Calculated properties

Formula  Space group  Case  Functional  Result
MgCoB  P4/nmm  -  HSE  D(E) averaged from about 0.4 eV below to about 0.4 eV above EF 0.165 states/eV per atom
La2Pt3InGe4  P-4m2  -  SG4  D(E) averaged from about 0.4 eV below to about 0.4 eV above EF 0.340 states/eV per atom
CaNi2Ga  C2/m  Na substituting for Ca (20-fold site), 1 in 9  r2SCAN+rVV10  D(E) averaged from about 0.4 eV below to about 0.4 eV above EF 0.494 states/eV per atom
KTiF2Cl2  P4/mmm  Sr on the K site (Sr_{K}), 1 in 4  GGA-PBEsol  D(E) averaged from about 0.4 eV below to about 0.4 eV above EF 0.378 states/eV per atom; spin polarization P close to the Fermi level 98.21 %; total magnetic moment per cell 5 μ_B; largest on-site spin moment 0.913 μ_B